First-principles data

[r2SCAN+rVV10] CdI2-type SiS2, tungsten-for-silicon substitution, 1 in every 24 substituted: unit cell dimension a = 3.295 Å, unit-cell edge length c = 5.875 Å, mean dopant–neighbour distance over the 6 closest atoms = 2.404 Å, atomic volume change ΔΩ/Ω0 = 0.609 %
[HSE06] ZnIn6SiN8 (#111): computed widest band gap in the vicinity of the Fermi level = 0.938 eV, computed E_LUMO − E_HOMO = 0.938 eV
[MS0] orthorhombic ZnGeN2 (Pna21), Au substituting for Zn, 1 in 8: net spin magnetization integrated over the cell = 1 μ_B, largest single-site spin moment (m_max) = 0.335 μ_B
[PBEsol] La6RuTe5 (#12): average DOS within approximately ±0.4 eV of the Fermi level = 0.706 states/eV per atom
[HISS] Cu2TeBr6 (#148): computed band gap = 2.9 eV
[HSE06] GaAl5N5P (#8), carbon-for-nitrogen substitution (site 2 of 5), 1 in every 15 substituted: computed E_LUMO − E_HOMO = 0.000 eV
[r2SCAN] Sr3NbAl2O9 (#164), neutral antisite niobium on the aluminum sublattice, 45-atom supercell: average DOS within approximately ±0.4 eV of the Fermi level = 0.241 states/eV per atom
[r2SCAN+SOC] MgIrZn2 (I4/mmm), (100) surface, 7.6 Å film (remark: doubtful): average DOS within approximately ±0.2 eV of the Fermi level = 0.514 states/eV per atom
[HISS] Mg2NbRh4In (#123): average DOS within approximately ±0.4 eV of the Fermi level = 0.206 states/eV per atom
[r2SCAN] CuF3 (#204): average DOS within approximately ±0.4 eV of the Fermi level = 0.356 states/eV per atom
[r2SCAN] Cr3Si-type Nb3Si, calcium-for-niobium substitution, 1 in every 24 substituted: unit cell dimension a = 5.129 Å, mean dopant–neighbour distance over the 14 closest atoms = 3.070 Å, atomic volume change ΔΩ/Ω0 = 1.836 %
[LDA] GaS (#166), bismuth-for-sulfur substitution, 1 in every 26 substituted (remark: doubtful: it includes the strain energy of another functional's geometry): substitutional energy = 2.8 eV
[HISS] (100)-oriented BaMgO2 surface (#129), film thickness 9.8 Å: computed band gap = 4.3 eV
[HLE17] RbGaP (#12), neutral missing gallium atom, 36-atom supercell (remark: doubtful): net spin magnetization integrated over the cell = 0.496 μ_B, largest single-site spin moment (m_max) = 0.113 μ_B
[r2SCAN] thortveitite-type In2Si2O7, yttrium-for-indium substitution, 1 in every 8 substituted: substitutional energy = -5.4 eV
[MACE-MPA-0 (machine-learned potential)] HfPtAl (#190), neutral missing aluminum atom, relative to the pure elements, supercell of 36 atoms: E_f = 2.3 eV